First-principles data

## pristine MgO (100) facet, F atom (bonded to C, and to Mg of the surface) of intact adsorbed hexafluoroacetylacetone (enol), coverage = 0.71/nm2
r2SCAN ΔSCF on r2SCAN+rVV10 geometries results
remark: its lab check passed, but had no case like this; at best metastable, as a reacted form is lower; a bond of the surface opens
F 1s binding energy (referenced to the vacuum level of the adsorbate-free surface, calibrated to one measured line): 692.85 eV

## Si0.75Ge0.25(110)/SiO2 heterostructure with the Si0.75Ge0.25 epitaxially strained to Si, added F atom (bonded to 1 Si at 1.62 Å; 0.3 Å into the amorphous SiO2 from the interface) at a Si dangling bond (backed by three Si, a centre of the Pb family) with added F (charge 0; 0.3 Å into the Si0.75Ge0.25 from the interface) in a stack
r2SCAN ΔSCF on HSE06 geometries results
remark: atoms' shifts narrowly missed their lab check; one small model of the interface
F 1s core-level energy below the Si0.75Ge0.25 valence band maximum, with one-point calibration to experiment: 685.43 eV